Relaxed structures from a DFT study of a free-standing 0.48 nm diameter [10-10] nanowire of Re (P63/mmc); 6 atoms per repeat

They can include metastable forms, forms that only their symmetry keeps from distorting, and reference structures, such as a clean host or a free molecule. Many lattices were held, and may come from another functional.

A wire (6 Re atoms), relaxed in PBEsol:
6
Lattice="4.7774 0 0 0 14.5 0 0 -7.25 12.5574" pbc="T F F"
Re 3.366 3.625 5.205
Re 0.83 2.485 5.276
Re 0.83 4.765 5.276
Re 3.947 2.485 7.282
Re 3.947 4.765 7.282
Re 1.411 3.625 7.352

A wire (6 Re atoms, spin-polarized), relaxed in r2SCAN:
6
Lattice="4.7774 0 0 0 14.5 0 0 -7.25 12.5574" pbc="T F F"
Re 3.385 3.625 5.181
Re 0.857 2.49 5.29
Re 0.857 4.76 5.29
Re 3.921 2.49 7.267
Re 3.921 4.76 7.267
Re 1.393 3.625 7.376
